Computed values

scalar-relativistic r2SCAN predicts that an isolated pair of neutral Zn and Ba atoms (lowest electronic state found, the interaction energy over the bare nuclei's repulsion) (remark: not checked against measurements) has a screening function (0.3 Å apart) of 0.123, a screening function (0.35 Å apart) of 0.0967, a screening function (0.4 Å apart) of 0.0773, a screening function (0.45 Å apart) of 0.0610, a screening function (0.5 Å apart) of 0.0487 and a screening function (0.6 Å apart) of 0.0325.